formula; symmetry; method; result
NiLu2GeO6; R-3; r2SCAN+U; largest spin moment within a sphere 1.70 μB
AmPa2O6; P-3m1; r2SCAN meta-GGA; largest spin moment within a sphere 5.66 μB
IrRh6Cr; P4/mmm; r2SCAN meta-GGA; largest spin moment within a sphere 2.78 μB
Cu2PuO10P2; C2/m; r2SCAN+U; largest spin moment within a sphere 1.67 μB
MnLuRbSe3; Cmcm; r2SCAN+rVV10; largest spin moment within a sphere 4.10 μB
iron thioaluminate (FeAl2S4); I-4; r2SCAN meta-GGA; largest spin moment within a sphere 3.32 μB
TlCo2O4; P2/m; r2SCAN+U; largest spin moment within a sphere 1.01 μB
Ag2FeZr6; P-62m; r2SCAN meta-GGA; largest spin moment within a sphere 1.00 μB
InYBa; P4/nmm; r2SCAN meta-GGA; largest spin moment within a sphere 0.28 μB
Ir3CrLa2As4; P-4m2; r2SCAN meta-GGA; largest spin moment within a sphere 3.15 μB
Cs2PaNpS4; P2/m; r2SCAN+rVV10; largest spin moment within a sphere 3.72 μB
Ni6CrTi; P-6m2; r2SCAN meta-GGA; largest spin moment within a sphere 2.52 μB
GaFeTa4; P4/mcc; r2SCAN meta-GGA; largest spin moment within a sphere 1.68 μB
AgCu2F5; P21/m; r2SCAN+U; "largest spin moment within a sphere 0.78 μB; best other order less best altermagnet -0.3 meV per magnetic atom"
CuCoS2O8; P2_1/c; r2SCAN+U; "largest spin moment within a sphere 2.61 μB; mean spin splitting in the top 1 eV of filled states 0.020 eV; mean spin splitting in the bottom 1 eV of empty states 0.002 eV; best other order less best altermagnet 3.1 meV per magnetic atom"
ZnNi2CoSc4; R-3m; r2SCAN meta-GGA; largest spin moment within a sphere 1.35 μB
La2MnTiS6; P21/c; r2SCAN meta-GGA; "largest spin moment within a sphere 4.19 μB; best other order less best altermagnet -9.1 meV per magnetic atom"
CaAgC2O6; C2/c; r2SCAN meta-GGA; largest spin moment within a sphere 0.32 μB
ZrFe3Ge2; P63/mmc; r2SCAN meta-GGA; "largest spin moment within a sphere 2.82 μB; mean spin splitting in the top 1 eV of filled states 0.053 eV; mean spin splitting in the bottom 1 eV of empty states 0.068 eV; largest spin polarisation of a current 0.0 %; best other order less best altermagnet 24 meV per magnetic atom"
NpHI2; Cm; r2SCAN+rVV10; largest spin moment within a sphere 3.40 μB
Tl2FeSe2O6; C2/m; r2SCAN+U+rVV10; largest spin moment within a sphere 3.52 μB
VNpTlCl6; P-31c; r2SCAN+U; largest spin moment within a sphere 3.69 μB
CuMg(SeO4)2; P21/c; r2SCAN+U; "largest spin moment within a sphere 0.74 μB; mean spin splitting in the top 1 eV of filled states 0.018 eV; mean spin splitting in the bottom 1 eV of empty states 0.003 eV; best other order less best altermagnet 0.0 meV per magnetic atom"
Ti2Cr3Mn; R-3m; r2SCAN meta-GGA; largest spin moment within a sphere 1.48 μB
CrTlCl3; Pnma; r2SCAN+U+rVV10; "largest spin moment within a sphere 3.42 μB; best other order less best altermagnet -6.2 meV per magnetic atom"
GaFe2Sc8; C2/m; r2SCAN meta-GGA; largest spin moment within a sphere 1.88 μB
CrLaSi2; Cmcm; r2SCAN meta-GGA; largest spin moment within a sphere 3.17 μB
Sc2NiPt9; P4/mmm; r2SCAN meta-GGA; largest spin moment within a sphere 1.27 μB
AlFeMnB2; Amm2; r2SCAN meta-GGA; largest spin moment within a sphere 1.78 μB
AgInF6; R-3; r2SCAN meta-GGA; largest spin moment within a sphere 0.99 μB
ScFeC; Cmmm; r2SCAN meta-GGA; largest spin moment within a sphere 1.98 μB
PdCoTa; Cmcm; r2SCAN meta-GGA; largest spin moment within a sphere 1.32 μB